{"compound": "amorphous SiO2 with 4.1 OH per nm², carrying the product of Ru(chd)(CO)3 → Ru(chd)(CO)2* + CO", "system": "reaction Ru(chd)(CO)2* + H2 → RuH(CO)2(chd·H)*, 1.45 nm² supercell", "method": "ωB97M-V//r²SCAN+rVV10", "remark": "not checked against measurements; one patch of a glass that a learned potential made; the precursor's own reaction is doubtful; the slab has a lower form", "activation barrier (from the adsorbed state) [eV]": 1.75, "transition-state energy (relative to the separated reactants) [eV]": 1.72, "reaction energy (from the separated reactants to the adsorbed products) [eV]": -0.23}